First-principles data

| Formula | Space group | Method | Density of states within about 0.2 eV of the Fermi energy [states/eV per atom] |
|---|---|---|---|
| α-zirconium | No. 194 | rSCAN | 0.822 |